Task: estimate the DFT (r2SCAN) result for Ca2IrSi2 [C2/m].
Answer: interband part of Im ε(ω) at a photon energy of 0.5 eV 25, interband part of Im ε(ω) at a photon energy of 0.75 eV 21, interband part of Im ε(ω) at a photon energy of 1 eV 15, interband part of Im ε(ω) at a photon energy of 1.25 eV 13, interband part of Im ε(ω) at a photon energy of 1.5 eV 12 and interband part of Im ε(ω) at a photon energy of 2 eV 14